Task: estimate the HSE result for Al on Mg's site next to interstitial H in MgO [Fm-3m].
Answer: association energy (positive = bound) for Fermi energy at the valence band edge -0.32 eV, association energy (positive = bound) for Fermi energy at mid-gap -0.32 eV, association energy (positive = bound) for Fermi energy at the conduction band edge 0.71 eV and association energy (positive = bound) for neutral pair from neutral constituents 3.08 eV

Q: What does HSE give for GeP [C2/m]?
A: The calculated E_g (1L) is 2.42 eV.

Q: What does r²SCAN with HSE06 band edges give for Li vacancy in Li2Pt(IO3)6 [P3] (site 1b at 1/3 2/3 0.45, in equilibrium with the phases into which the crystal would decompose) (remark: further charges may be stable)?
A: The defect formation energy at the valence band maximum (q = +1) is 1.78 eV, the defect formation energy at the valence band maximum (q = 0) is 1.68 eV and the defect formation energy at the valence band maximum (q = -1) is 2.33 eV.

Task: estimate the r²SCAN+rVV10 on a learned potential's paths result for diffusion of interstitial Se in In4Se3 [Pnnm] (path: the easiest).
Answer: activation barrier for hopping 0.75 eV

Task: estimate the r²SCAN+U result for the (110) MnCs3F7 surface [P4/mbm] (terminated by half a layer of Cs2F2 over Cs).
Answer: specific surface energy 0.2 J/m2

Task: estimate the r²SCAN with HSE06 band edges result for an O monovacancy (V_O) in ordered Sr0.25Ca0.75O [Pm-3m] (3d site at (0.5, 0, 0), at the chemical potential limit giving the lowest defect formation energy) (remark: further charges may be stable).
Answer: defect formation energy at the valence band maximum (q = +2) -4.82 eV, defect formation energy at the valence band maximum (q = +1) -2.72 eV and defect formation energy at the valence band maximum (q = 0) 1.13 eV

Q: What does HSE give for the Al–F complex (Al_Si–F_O) in HfSiO4 [I41/amd] (remark: shallow levels aren't counted)?
A: The maximum stable defect charge q is 1 e.

Task: estimate the r²SCAN with HSE06 band edges result for a Ge-for-Sb substitution (Ge_Sb) in GaIr2Nb2Sb [I-42d] (optimal growth conditions for forming the defect).
Answer: formation energy with the Fermi level at midgap 0.18 eV

Task: estimate the r²SCAN result for a neutral Pt monovacancy (V_Pt) in Fe3C-type Pt3Si (8d site (0.18, 0.05, 0.69), Pt-rich conditions).
Answer: formation energy 0.8 eV

Q: What does r²SCAN+rVV10 give for the (010) Sr3As4 surface [Fdd2] (terminated by SrAs over SrAs2)?
A: The specific surface energy is 0.7 J/m2.

Q: What does HSE give for the (01-15) surface of AuGaO2 [R-3m] (ending in half a plane of Au over O, from the bulk band edges)?
A: The ionisation energy is 5.2 eV.

Task: estimate the r²SCAN+U result for the (001) surface of V3O7 [C2/c] (ending in O over O and V2O2, from the bulk band edges).
Answer: ionisation energy 6.4 eV

Task: estimate the r²SCAN with HSE06 band edges result for an Al-for-Sn substitution (Al_Sn) in KSnO5P [Pna21] (on the 4a site, fractional coordinates 0.25, 0.75, 0.8).
Answer: zero-phonon line for electron capture in charge state 0 3.64 eV, structural relaxation energy after a defect of charge 0 captures an electron 0.88 eV, avg. phonon energy (e⁻ capture at q = 0) 75 meV, lower bound on the electron–phonon coupling strength (Huang–Rhys S) for electron capture at defect charge 0 11.8, classical ΔE_b for nonradiative electron capture at charge 0 2.14 eV and luminescence peak if a centre of charge 0 captures an electron radiatively 2.75 eV

Task: estimate the r²SCAN result for the (010) Al2ZnPt2NiZr3 surface [Amm2] (terminated by Zr over Pt).
Answer: specific surface energy 2.1 J/m2

Task: estimate the r²SCAN result for the (110) V-phase AlSc2Si2 surface (terminated by half a layer of Al over Sc).
Answer: surface relaxation Δz of the outer Al atoms (relative to the slab center, outward positive) -0.17 Å

Q: What does DD-RSH-CAM give for a Sr-for-Si substitution (Sr_Si) in alpha-Si3N4 (6c site (0.08, 0.51, 0))?
A: The (-2/-1) defect level above the top of the valence band is 3.68 eV and the (-2/-1) defect level below the bottom of the conduction band is 3.62 eV.

Task: estimate the HSE result for a Sr-on-Zn antisite (Sr_Zn) in ZnSr2N2 [I4/mmm].
Answer: (0/+1) defect level above the top of the valence band 0.38 eV and donor ionization energy (0/+1) 1.29 eV

Q: What does r²SCAN+rVV10 with HSE06 band edges give for interstitial H in BaAg2SnSe4 [I222] (in the growth that favours it most)?
A: The defect formation energy at the valence band maximum (q = +1) is 1.81 eV, the defect formation energy at the valence band maximum (q = 0) is 1.72 eV, the defect formation energy at the valence band maximum (q = -1) is 1.76 eV, the defect formation energy at the valence band maximum (q = -2) is 2.98 eV and the defect formation energy at the valence band maximum (q = -3) is 3.79 eV.

Task: estimate the r²SCAN result for the (100) surface of K2Mo2O7 [P-1] (ending in O over O and O).
Answer: half the trace of the surface stress tensor (tensile positive) 0.1 N/m

Q: What does r²SCAN give for the (010) surface of Sc5Ge4 [Pnma] (ending in Ge over Sc)?
A: The surface relaxation Δz of the outer Ge atoms (relative to the slab center, outward positive) is -0.07 Å.

Task: estimate the HSE result for the Ba–La complex (Ba_Hf–La_Hf) in monoclinic HfO2 [P21/c].
Answer: association energy (positive = bound) for (Ba_Hf-La_Hf)′′′ formed from Ba_Hf′′ + La_Hf′ -0.11 eV

Task: estimate the r²SCAN result for the (0001) surface of Zr5Ge3N [P63/mcm] (ending in Zr3Ge3 over Zr2N).
Answer: workfunction 4.1 eV

Task: estimate the r²SCAN result for the (110) surface of TmNi4Au [F-43m] (ending in 2 Ni over TmNi2Au).
Answer: workfunction 4.1 eV

Task: estimate the r²SCAN with HSE06 band edges result for a Br-for-Se substitution (Br_Se) in VCu3Se4 [P-43m].
Answer: PL FWHM (300 K, electron capture, initial charge +1) 0.19 eV

Q: What does r²SCAN give for the (011) ZnNi2Tb2 surface [Immm] (terminated by Tb over Ni)?
A: The specific surface energy is 1.3 J/m2.

Task: estimate the r²SCAN with HSE06 band edges result for a P-on-Si antisite (P_Si) in chalcopyrite CdSiP2.
Answer: (0/+1) defect level above the top of the valence band 1.80 eV, donor ionization energy (0/+1) 0.21 eV, acceptor ionization energy (-1/0) 1.81 eV and (-1/0) defect level below the bottom of the conduction band 0.20 eV

Task: estimate the r²SCAN+rVV10 result for ordered Hf0.75Zr0.25Bi [Pmmn].
Answer: exfoliation energy per unit area 31.0 meV/Å², energy cost per atom of exfoliating a layer 114 meV atom⁻¹, monolayer DOS at E_F 0.52 per eV per atom, monolayer WF 4.56 eV and out-of-plane distance between a layer's outermost nuclei 4.52 Å

Q: What does HSE give for the (100) MgCaP2O7 surface [P-1] (terminated by O over O, from the bulk band edges)?
A: The ionisation energy is 9.3 eV.

Task: estimate the HSE result for the (170) HfS3 surface [Cmcm] (terminated by S over S, Hf, S, S, S, S, Hf, S and Hf, from the bulk band edges).
Answer: electron affinity χ 4.5 eV

Q: What does r²SCAN with HSE06 band edges give for interstitial H in Ca2GeSiN4 [I-4] (in the growth that favours it most)?
A: The defect formation energy at the valence band maximum (q = +1) is -0.79 eV and the defect formation energy at the valence band maximum (q = -1) is 5.25 eV.

Q: What does r²SCAN give for the (100) surface of Ti3PtGa2 [P4/mmm] (ending in half a plane of PtGa2 over 3 Ti)?
A: The specific surface energy is 2.0 J/m2.

Task: estimate the CCSD(T) embedded in RPA+ result for Sc vacancy diffusion in bixbyite Sc2O3 (triply negative) (remark: not checked against measurements).
Answer: energy barrier of the shortest elementary jump (3.24 Å) 2.97 eV